Q: What does r2SCAN give for Se2Yb (Pa-3, #205)?
A: The B_0 is 49 GPa.

Task: estimate the r²SCAN+rVV10 result for KTaTe2 (P6_3/mmc, #194).
Answer: B_0 52 GPa

Q: What does r2SCAN give for BaMgAsH (P4/nmm)?
A: The B_0 is 39 GPa.

Q: What does r2SCAN give for OSi3Y (P-3m1, #164)?
A: The B_0 is 105 GPa.

Task: estimate the r²SCAN+D4 result for AlTe3Zr (R3m, #160).
Answer: B_0 32 GPa

Task: estimate the r2SCAN result for MgZnO2 (Cmmm).
Answer: B_0 126 GPa

Q: What does r2SCAN give for Ga2Ge2Ir2RuZn (Pnna, #52)?
A: The B_0 is 179 GPa.

Q: What does r²SCAN+rVV10 give for Li2MgSnTe4 (I-4, #82)?
A: The B_0 is 27 GPa.

Task: estimate the r2SCAN result for AlB8Mg2Zr (Pm, #6).
Answer: B_0 186 GPa

Task: estimate the r²SCAN+rVV10 result for GaMg2SbTe2 (P3m1, #156).
Answer: B_0 43 GPa

Task: estimate the PBEsol result for CaAg2 (Imma).
Answer: B_0 59 GPa

Q: What does r²SCAN+U give for O5Tl3V (P4/nmm, #129)?
A: The B_0 is 65 GPa.